Computed values

| Compound | Symmetry | Case | Theory | Remark | Result |
|---|---|---|---|---|---|
| NbGeCSi | P3m1 | - | PW91 | - | DOS within ~0.2 eV of EF 0.347 states/eV per atom; average Fermi velocity 5.841 10⁵ m/s |
| orthorhombic Fe₂CoNi | Pmmm, #47 | - | GGA-PBEsol | - | DOS within ~0.2 eV of EF 1.072 states/eV per atom; average Fermi velocity 2.857 10⁵ m/s; spin polarization ratio near the Fermi energy -38.51 %; maximum local spin moment 2.467 μB |
| monoclinic HfZrH₄ | C2/m, #12 | (0 1 0) face, t_film = 3.5 Å | GGA-PBE | - | DOS within ~0.2 eV of EF 0.470 states/eV per atom |
| NiFe | - | slab cut parallel to the (110) plane, t_film ≈ 9 Å, surface ∥ parent {100}_cubic, outermost Fe → Mn | GGA-PBE | - | DOS within ~0.2 eV of EF 0.879 states/eV per atom; spin polarization ratio near the Fermi energy -33.97 %; maximum local spin moment 3.711 μB |
| rhombohedral VTaC₂ | R3̄m, #166 | (101̄0) face, t_film = 5.2 Å | LDA | - | DOS within ~0.2 eV of EF 0.515 states/eV per atom |
| W2MoSi6 | Fmmm | (001) surface, 13.6 Å film | GGA-PBE | - | DOS within ~0.2 eV of EF 0.413 states/eV per atom |
| B1 scandium monoantimonide | - | (0 0 1) face, t_film = 11.8 Å | GGA-PBE | - | DOS within ~0.2 eV of EF 0.177 states/eV per atom |
| rhombohedral YTaC₂ | R3̄m, #166 | (112̄0) face, t_film = 6.5 Å | RPBE | - | DOS within ~0.2 eV of EF 0.208 states/eV per atom |
| AuGa | Pnma | - | GGA-PBEsol | - | DOS within ~0.2 eV of EF 0.228 states/eV per atom |
| VPt3 | Pm-3m | (111) surface, 9.0 Å film | r²SCAN | - | DOS within ~0.2 eV of EF 1.038 states/eV per atom; spin polarization ratio near the Fermi energy 38.69 %; maximum local spin moment 1.780 μB |
| AlAs | - | (11-20) film, about 9 Å thick, with P for the outermost As | GGA-PBE | - | DOS within ~0.2 eV of EF 0.281 states/eV per atom |
| rock salt scandium monosulphide | - | (0 0 1) face, t_film = 10.3 Å | LDA | - | DOS within ~0.2 eV of EF 0.646 states/eV per atom |
| C49 hafnium disilicide | - | - | GGA-PBE | - | DOS within ~0.2 eV of EF 0.225 states/eV per atom |
| AgInSe2 | P3m1 | - | GGA-PBEsol | - | DOS within ~0.2 eV of EF 0.182 states/eV per atom; GH 9.92 GPa; Hill-averaged Young's modulus 27.94 GPa; C11 67.38 GPa; C12 51.33 GPa; C13 36.27 GPa |
| SnCuO2 | P4mm | sheet, 2 layers | PBE+D3 | doubtful | DOS within ~0.2 eV of EF 0.279 states/eV per atom |
| cubic wolfram | Im3̄m, #229 | - | GGA-PBEsol | - | DOS within ~0.2 eV of EF 0.456 states/eV per atom; average Fermi velocity 8.199 10⁵ m/s |